Calculated properties

NbWCr₂ (space group Fm-3m, No. 225)
functional: DFT-PBEsol
E_form: 0.01 eV/atom

SrTe3 (space group P-421m)
functional: GAM
E_form: -0.54 eV/atom